First-principles data

* Li<sub>2</sub>LaAlO<sub>4</sub> (I-42m), +2.4% biaxial (110) strain at constant perpendicular cell length: PBEsol (remark: without LO-TO splitting) highest optical phonon frequency at Γ 651 cm⁻¹